amorphous multicomponent oxide with In, Ga and Zn cations in a mole ratio of 4:2:3, In atom (neighbours O at 2.11, 2.13, 2.20, 2.33 and 2.34 Å; H at 1.81 Å; nearest metal Ga at 2.97 Å; 1.81 Å from the defect) at an O vacancy holding two H (charge 0; as two H on metals; the missing O was bonded to 3 In and 1 Zn; nearest metals Zn at 2.1 Å, In at 2.2 Å, In at 2.3 Å, In at 2.5 Å and Zn at 3.1 Å) | r²SCAN ΔSCF (remark: not checked against measurements; a learned potential made the glass) | indium 3d core-level binding energy minus its mean value in the film without defects -0.09 eV
amorphous InGaZnO4, In atom (neighbours O at 2.11, 2.12, 2.16, 2.18, 2.30 and 2.41 Å; nearest metal Ga at 3.00 Å; 2.46 Å from the defect) at interstitial H (charge +1; as a hydroxyl; nearest metals Zn at 2.3 Å, Zn at 2.5 Å, In at 2.5 Å, In at 2.6 Å and In at 2.8 Å) | HSE06 ΔSCF on r²SCAN geometries (remark: not checked against measurements; a learned potential made the glass; without the cell's charged background, about 0.2 eV higher per unit of positive charge) | indium 3d core-level binding energy minus its mean value in the film without defects -0.24 eV
amorphous multicomponent oxide with In, Ga and Zn cations in a mole ratio of 1:3:2, In atom (neighbours O at 2.02, 2.08 and 2.11 Å; H at 1.82 Å; nearest metal Ga at 2.96 Å; 1.82 Å from the defect) at an O vacancy holding one H (charge +1; as H on metal; the missing O was bonded to 2 In, 1 Ga and 1 Zn; nearest metals In at 2.1 Å, In at 2.2 Å, Ga at 2.2 Å, Zn at 2.6 Å and Zn at 3.6 Å) | HSE06 ΔSCF on r²SCAN geometries (remark: not checked against measurements; a learned potential made the glass; without the cell's charged background, about 0.2 eV higher per unit of positive charge) | indium 3d core-level binding energy minus its mean value in the film without defects 0.49 eV
amorphous oxide of In and Ga in the atomic ratio 3:1, In atom (with a share of the trapped electrons; neighbours O at 2.12, 2.14, 2.16 and 2.27 Å; nearest metal In at 2.86 Å; 4.28 Å from the defect) at interstitial H (charge -1; as a hydroxyl; nearest metals Ga at 2.4 Å, Ga at 2.5 Å, In at 2.7 Å, Ga at 2.8 Å and In at 3.0 Å) | r²SCAN ΔSCF (remark: not checked against measurements; a learned potential made the glass; it may ionize in a larger cell; metals trap two of the electrons, and in HSE06 such forms are almost never as stable as charge +1; includes a lasting rearrangement of the glass; without the cell's charged background, about 0.2 eV higher per unit of positive charge) | indium 3d core-level binding energy minus its mean value in the film without defects -0.17 eV
amorphous multicomponent oxide with In, Ga and Zn cations in a mole ratio of 2:1:2, In atom (with a share of the trapped electrons; neighbours O at 2.15, 2.18, 2.19, 2.24 and 2.41 Å; nearest metal Ga at 2.73 Å; 1.94 Å from the defect) at an O vacancy (charge 0; the missing O was bonded to 1 In and 2 Ga; nearest metals Ga at 1.2 Å, In at 1.9 Å, Ga at 2.1 Å, Ga at 3.3 Å and Zn at 3.4 Å) | LAK ΔSCF on r²SCAN geometries (remark: not checked against measurements; a learned potential made the glass; it may ionize in a larger cell) | indium 3d core-level binding energy minus its mean value in the film without defects -0.58 eV
amorphous In-Ga-Zn oxide (In:Ga:Zn = 1:4:1), In atom (neighbours O at 2.08, 2.13, 2.15, 2.21, 2.21 and 2.25 Å; nearest metal Ga at 2.82 Å), defect-free, quenched sample 2 | HSE06 ΔSCF on r²SCAN geometries (remark: not checked against measurements; a learned potential made the glass) | indium 3d core-level binding energy minus its mean value in the film without defects -0.28 eV
amorphous multicomponent oxide with In, Ga and Zn cations in a mole ratio of 4:1:1, In atom (neighbours O at 2.06, 2.07, 2.10, 2.18, 2.29 and 2.54 Å; nearest metal Zn at 3.07 Å), quenched sample no. 1, free of defects | HSE06 ΔSCF on r²SCAN geometries (remark: not checked against measurements; a learned potential made the glass) | indium 3d core-level binding energy minus its mean value in the film without defects -0.08 eV
amorphous multicomponent oxide with In, Ga and Zn cations in a mole ratio of 10:1:1, In atom (neighbours O at 2.06, 2.08, 2.12 and 2.25 Å; H at 1.81 Å; nearest metal In at 3.14 Å; 1.81 Å from the defect) at an O vacancy holding one H (charge -1; as H on metal; the missing O was bonded to 4 In; nearest metals In at 2.2 Å, In at 2.2 Å, In at 2.2 Å, In at 2.3 Å and In at 3.6 Å) | LAK ΔSCF on r²SCAN geometries (remark: not checked against measurements; a learned potential made the glass; it may ionize in a larger cell; metals trap two of the electrons, and in HSE06 such forms are almost never as stable as charge +1; without the cell's charged background, about 0.2 eV higher per unit of positive charge) | indium 3d core-level binding energy minus its mean value in the film without defects 0.03 eV
amorphous multicomponent oxide with In, Ga and Zn cations in a mole ratio of 3:1:2, In atom (with a share of the trapped electrons; neighbours O at 2.05, 2.18, 2.23 and 2.25 Å; nearest metal In at 2.88 Å; 5.35 Å from the defect) at interstitial H (charge -1; as a hydroxyl; nearest metals Zn at 2.3 Å, Zn at 2.5 Å, In at 2.8 Å, In at 2.8 Å and Zn at 2.9 Å) | LAK ΔSCF on r²SCAN geometries (remark: not checked against measurements; a learned potential made the glass; it may ionize in a larger cell; metals trap two of the electrons, and in HSE06 such forms are almost never as stable as charge +1; without the cell's charged background, about 0.2 eV higher per unit of positive charge) | indium 3d core-level binding energy minus its mean value in the film without defects -0.82 eV
bixbyite indium oxide (No. 206), lithium at the indium position, charge -2, on the In site with 6 O at 2.13 to 2.23 Å, atom: In with 6 O at 2.12 to 2.23 Å, 3.4 Å from the defect | HSE06 ΔSCF on r²SCAN geometries (remark: such values missed their lab check, which had only other elements) | In 3d core-level shift relative to the same site in the perfect crystal -0.89 eV | In 3d BE shift referenced to the mean over In sites in the pristine host -0.93 eV
amorphous multicomponent oxide with In, Ga and Zn cations in a mole ratio of 2:1:1, In atom (with a share of the trapped electrons; neighbours O at 2.07, 2.17 and 2.18 Å; nearest metal In at 2.97 Å; 4.15 Å from the defect) at interstitial H (charge -1; as a hydroxyl; nearest metals Zn at 2.4 Å, Zn at 2.5 Å, In at 2.6 Å, In at 2.8 Å and In at 3.0 Å) | r²SCAN ΔSCF (remark: not checked against measurements; a learned potential made the glass; metals trap two of the electrons, and in HSE06 such forms are almost never as stable as charge +1; without the cell's charged background, about 0.2 eV higher per unit of positive charge) | indium 3d core-level binding energy minus its mean value in the film without defects -0.40 eV
amorphous oxide of In and Ga in the atomic ratio 1:1, random atom, defect-free | r²SCAN ΔSCF (remark: not checked against measurements; a learned potential made the glass) | mean In 3d core-level binding-energy shift over 8 sites (relative to the In mean in the defect-free film) -0.08 eV | ΔBE(In 3d) relative to the In mean in the defect-free film (min of 8 sites) -0.44 eV | In 3d core-level shift (CLS) from the mean In 3d BE of the defect-free film, maximum across 8 sites 0.51 eV | In 3d XPS BE shift variability between sites (1 SD, n = 8) 0.29 eV | mean In 3d core-level binding-energy shift over the 3 sites bonded to 5 O (relative to the In mean in the defect-free film) -0.03 eV | mean In 3d core-level binding-energy shift over the 4 sites bonded to 6 O (relative to the In mean in the defect-free film) -0.02 eV
amorphous oxide of In and Ga in the atomic ratio 1:5, In atom (neighbours O at 2.13, 2.13, 2.18, 2.20, 2.21 and 2.64 Å; nearest metal Ga at 3.04 Å), quenched sample no. 2, free of defects | LAK ΔSCF on r²SCAN geometries (remark: not checked against measurements; a learned potential made the glass) | indium 3d core-level binding energy minus its mean value in the film without defects 0.39 eV